DFT results

According to PBEsol+DMFT, Fe$_{5}$Ge (P$\bar{3}$m1, No. 164) (on the lattice of Fe5Sn) has a maximum PM-phase persistent d-shell moment of 2.390 μ_B and a max. instantaneous d moment of 2.656 μ_B.

According to DD-r²SCANH, GeSn$_{2}$Zn$_{3}$O$_{6}$ (P4mm, No. 99) (at 2 GPa) has a calculated minimum vertical band gap of 3.009 eV.

According to WC, KO6PbTa2 (Fm-3m) ([110] axis strained uniaxially by +2%) has an electronic density of states near the Fermi level (within about 0.2 eV) of 0.241 states/eV per atom.

According to BLYP, Na2FeBr4 (Cmmm) (spins up-up-down) has a net spin moment of 0.19 μB per atom.

At the HSE06 level, Sr4Hf3TiO11 (Pm) shows a formation energy per atom of -3.24 eV per atom.

According to HSE06, orthorhombic iron disilicide (at 2 GPa) has a d$_{max}$ from Fe to its first coordination shell of 2.405 Å and a volumetric strain of -0.955 %.

According to r²SCAN+D3(BJ), Ta2CSeTe (P3m1) has an elastic tensor component C$_{33}$ of 76.47 GPa, an elastic tensor component C$_{44}$ of 25.67 GPa and a VRH Poisson's ratio of 0.203.

At the AM05 level, KNaMnH$_{6}$ (P4/nmm, No. 129) (remark: doubtful) shows a directional harmonic mean hole mass ⟨1/m$_{h}$*⟩⁻¹ of 2.176 m_e.

According to HSE06, iron antimonate (I4$_{1}$md, No. 109) (-1.2% biaxial strain in the (001) plane) has a net spin moment of 0.00 μB per atom.

At the PBEsol level, SrLiBi (P$\bar{6}$m2, No. 187) shows an isotropic shear modulus μ (Hill approximation) of 21.26 GPa, an aggregate Young's modulus Y (VRH) of 51.74 GPa, an elastic tensor component C$_{11}$ of 71.10 GPa, an elastic tensor component C$_{12}$ of 17.29 GPa and an elastic tensor component C$_{13}$ of 8.74 GPa.

According to PET-OMAD-S (machine-learned potential), Al7N2P3As2 (R3m) has a bulk modulus of 91 GPa.

According to r2SCAN, Rb$_{2}$CdGeTe$_{4}$ (I$\bar{4}$2m, No. 121) has an average volume per atom of 36.3 Å³ per atom.